Calculations on cubic palladium diselenide (PdSe<sub>2</sub>) (Pa-3, #205) ((111) in-plane biaxial strain of -1.5%) with DFT (PBE) yield a lattice constant a of 6.245 Å, a density of 7.213 g/cm³, a mean distance to the nearest neighbour of 2.489 Å, a shortest distance from Se to its first shell of neighbours of 2.426 Å, a longest distance from Se to its first shell of neighbours of 2.640 Å and a strain normal to the (111) plane of 1.772 %. Experiment gives unstrained PdSe2 (distorted pyrite-type orthorhombic, Pbca) a density of 6.77 g/cm³.